Calculated properties

[DFT-LDA] AgBiS2 in R-3m, (11-20) surface, 4.0 Å film: ionization potential (IP) = 4.77 eV
[r2SCAN+D3(BJ)] Sb3GaS4Te2, two-dimensional crystal (remark: doubtful): ionization potential (IP) = 5.11 eV